crystal  symmetry  case  method  result
ZnNi2O4  I41/a  In substituting for Zn, 1 in 4  DFT (PBEsol)  density of electronic states g(E) within roughly 0.4 eV on either side of the Fermi level 0.517 states/eV per atom; spin polarization P close to the Fermi level 82.63 %; M_tot per cell 8.949 Bohr magnetons; highest spin moment of any atom 0.902 Bohr magnetons
TiRh3  Pm-3m  neutral Rh vacancy, 32-atom cell, Ti-rich  DFT (PBEsol)  ΔE_f 1.98 eV
Pb2ZrTiO6  P4/mmm  -  DFT (PBEsol)  density 8.238 g/cm³; mean nearest-neighbor separation 2.147 Å; lattice parameter a 5.680 Å; c 4.058 Å; mean nearest-neighbour (NN) distance of lead for a coordination number of 12 2.850 Å
Cr2BrCl5  -  freestanding sheet  DFT (PBE)  highest spin moment of any atom 2.702 Bohr magnetons